| formula | symmetry | functional | density of states at the Fermi energy including spin-orbit interaction [per eV per atom] | cohesive energy with SOC [eV atom⁻¹] |
|---|---|---|---|---|
| tetragonal Sc2MgPt | P4/mmm | DFT-r2SCAN | 0.56 | 4.42 |